DFT results

Q: What does HSE06 ΔSCF on r2SCAN+rVV10 geometries give for a surface Al atom (bonded to 3 O, and to C of the adsorbate; 0.2 Å below the adsorbate-free surface's top heavy atom) beside reacted AlMe3 (split into C2H6Al (on Al and O) and CH3 (on Al)) on bare non-crystalline Al₂O₃ (surface coverage 0.90 nm⁻²) (remark: its lab check passed, but had no case like this; one small patch, and a learned potential made the glass; its calibration, in a metal, may not carry over; other products may be lower)?
A: The Al 2p3/2 core-level binding energy (CLBE, from the surface's pre-adsorption vacuum level, aligned to one measured peak) is 80.33 eV.